Calculated properties

Formula & Space group & Theory & Result \\
\hline
Pd3Ag2Au3 & Immm & r2SCAN & L* (CIELAB colour) 80; a* (CIELAB colour) 2; colour coordinate b* 4; CIELAB chroma C* 4 \\
La7GeN5 & Cmcm & r2SCAN & n(Ge 4p) per atom summed over filled states 2.9; DOS-weighted average of E − EF over occupied Ge 4p states -1.55 eV; n(N 2p) per atom summed over filled states 4.0; DOS-weighted average of E − EF over occupied N 2p states -2.67 eV \\
Y2ScCrS6 & P21/c & r²SCAN shifted to the HSE06 gap & calculated absorption edge offset above Eg 0.07 eV; threshold energy for direct absorption of 10 per micrometer 2.61 eV; α_dir(589 nm) 0.00 per μm; ideal solar cell efficiency for a 0.5 μm thick absorber with direct absorption only 18.1 % \\
VNi6Ga & P4/mmm & r2SCAN & ε1 at 633 nm -13; optical dielectric constant (imaginary part, 633 nm) 35 \\